{"formula": "GaAl4Sb5", "sg": "R3m", "xc": "PBEsol", "remark": "doubtful", "static relative permittivity": 14.4}
{"formula": "half-Heusler HfIrBi", "sg": "F-43m", "xc": "LDA", "aggregate compressional wave velocity VP [km s⁻¹]": 4.016, "transverse wave speed cT in a polycrystalline solid [km s⁻¹]": 2.033, "Debye temperature derived from elastic moduli [K]": 245.4}
{"formula": "hafnium silicate", "sg": "P63mc, #186", "xc": "GW (G0W0 from HSE06)", "theoretical Eg^dir [eV]": 7.484}
{"formula": "ZrRu2Si", "sg": "Fm-3m, #225", "case": "pressurized to 3 GPa", "xc": "PBEsol+DMFT", "largest screened d-shell local moment in the paramagnetic phase [μ_B]": 0.000, "largest unscreened (instantaneous) d-shell local moment [μ_B]": 1.433}
{"formula": "YScAsTe", "sg": "R3m, #160", "xc": "r2SCAN", "a-axis length [Å]": 4.041, "length of lattice vector c [Å]": 21.19, "crystal density [g/cm³]": 5.593, "mean nearest-neighbour distance [Å]": 2.822}
{"formula": "Hf2BSe MAX phase", "case": "in the unit cell of Hf2CSe", "xc": "SCAN", "electronic DOS in a window of about ±0.2 eV centered on the Fermi energy [states/eV per atom]": 0.377}
{"formula": "La3AlO", "sg": "Pm-3m, #221", "case": "applied [110]–[001] shear of +3.38%", "xc": "PBEsol+D3(BJ)", "softest optical mode frequency at q = 0 (negative if unstable) [cm⁻¹]": 87.78}
{"formula": "ScZnAg2", "sg": "P4mm, #99", "case": "in the unit cell of ScAuAg2", "xc": "PBEsol", "ρλ perpendicular to the c-axis [10⁻¹⁶ Ω m²]": 12.02, "bulk resistivity × MFP, c direction [10⁻¹⁶ Ω m²]": 10.43}
{"formula": "Lu2RuP", "sg": "Amm2, #38", "xc": "HSEsol", "theoretical Eg [eV]": 0.00}
{"formula": "bismuth phosphate", "sg": "Cmcm, #63", "case": "pressurized to 2 GPa", "xc": "PBEsol", "static relative permittivity": 32.6}
{"formula": "NbZrS3Te", "sg": "P3m1, #156", "xc": "r²SCAN+D3(BJ)", "elastic tensor component C33 [GPa]": 44.31, "elastic tensor component C44 [GPa]": 12.53, "νH": 0.218}
{"formula": "SOF2", "sg": "P1", "xc": "rVV10", "remark": "without LO-TO splitting", "maximum zone-center phonon frequency (no LO-TO splitting) [cm⁻¹]": 1230}